DFT results

r2SCAN run on TlAuGeTe₃ (I422) finished: bulk modulus = 19 GPa